Simulation summary

With MACE-MPA-0 (machine-learned potential), we obtain for RuHf4N4 [I4/m] a lowest zone-center optical phonon frequency (negative if imaginary) of -72.98 cm⁻¹.

Calculations on Fe2Sr3O4I2 [I4/mmm] with GGA-PBEsol yield a lowest zone-center optical phonon frequency (negative if imaginary) of 42.48 cm⁻¹.

With GGA-PBEsol, we obtain for Hf2ScN [P63/mmc] a lowest zone-center optical phonon frequency (negative if imaginary) of 37.35 cm⁻¹.

Calculations on C6H2Cl2O4 [P21/c] (at 6 GPa) with rVV10 yield a lowest zone-center optical phonon frequency (negative if imaginary) of 89.42 cm⁻¹.

Calculations on ZnHgSSe [R3m] (+1.5% biaxial strain in the (0001) plane) with GGA-PBEsol yield a lowest zone-center optical phonon frequency (negative if imaginary) of 32.98 cm⁻¹.

Calculations on CoRu7Ta2 [P3m1] with PET-OMat-S (machine-learned potential) yield a lowest zone-center optical phonon frequency (negative if imaginary) of 25.47 cm⁻¹.

Calculations on Hg3Sn3S2Te4 [Pm] with MACE-MPA-0 (machine-learned potential) yield a lowest zone-center optical phonon frequency (negative if imaginary) of -63.50 cm⁻¹.

With PET-OMAD-S (machine-learned potential), we obtain for Zn2SnSiBi4 [I-4] a lowest zone-center optical phonon frequency (negative if imaginary) of 28.41 cm⁻¹.

Calculations on Co2MgB2 [I4/mmm] with r²SCAN yield a lowest zone-center optical phonon frequency (negative if imaginary) of 241.4 cm⁻¹.

With r²SCAN+D3(BJ), we obtain for cesium uranate [I4/mmm] (+2.25% biaxial strain in the (001) plane) a lowest zone-center optical phonon frequency (negative if imaginary) of 66.68 cm⁻¹, a direction-averaged optical dielectric constant of 3.802, a n_avg (long-wavelength limit, mean over directions) of 1.950 and an optical anisotropy Δn (ne − no) of -0.221.

With PET-OMAD-S (machine-learned potential), we obtain for Nb3TiGe2Sn2 [P3m1] a lowest zone-center optical phonon frequency (negative if imaginary) of 92.82 cm⁻¹.

Calculations on MgCr4Mo [F-43m] with GGA-PBEsol yield a lowest zone-center optical phonon frequency (negative if imaginary) of 199.5 cm⁻¹.

Calculations on Pd4Co4Mn [I4/mmm] with GGA-PBEsol yield a lowest zone-center optical phonon frequency (negative if imaginary) of 101.1 cm⁻¹.

With Stillinger-Weber (force field), we obtain for Cd4S3Te [Pm] a lowest zone-center optical phonon frequency (negative if imaginary) of 73.35 cm⁻¹.

Calculations on LuCaNaH6 [P-6] with GGA-PBEsol yield a lowest zone-center optical phonon frequency (negative if imaginary) of 46.93 cm⁻¹.

With GGA-PBEsol, we obtain for SnZnPbS3 [P3m1] a lowest zone-center optical phonon frequency (negative if imaginary) of 43.14 cm⁻¹.

With HSE, we obtain for Hf2GaAl3 [R-3m] a lowest zone-center optical phonon frequency (negative if imaginary) of 109.0 cm⁻¹.

With r²SCAN+D3(BJ), we obtain for C6H6N2O2 [Pna21] (at 4 GPa) a lowest zone-center optical phonon frequency (negative if imaginary) of 32.68 cm⁻¹.

With GGA-PBEsol, we obtain for Ni3Co6MoTi2 [R3m] a lowest zone-center optical phonon frequency (negative if imaginary) of 143.0 cm⁻¹.

With MACE-MPA-0 (machine-learned potential), we obtain for RuNi2Cu2 [Imm2] a lowest zone-center optical phonon frequency (negative if imaginary) of 89.56 cm⁻¹.

Calculations on CIN [Pmmn] with r²SCAN+D3(BJ) yield a lowest zone-center optical phonon frequency (negative if imaginary) of 41.90 cm⁻¹, a direction-averaged optical dielectric constant of 2.986 and a n_avg (long-wavelength limit, mean over directions) of 1.728.

Calculations on Sb2MoO6 [Aea2] with PET-OMat-S (machine-learned potential) yield a lowest zone-center optical phonon frequency (negative if imaginary) of 42.86 cm⁻¹.

Calculations on HgCu2GeSeTe3 [Cm] with MACE-MPA-0 (machine-learned potential) yield a lowest zone-center optical phonon frequency (negative if imaginary) of 34.00 cm⁻¹.

With SevenNet-l3i5 (machine-learned potential), we obtain for CuSrO2 [Cmmm] a lowest zone-center optical phonon frequency (negative if imaginary) of 92.53 cm⁻¹.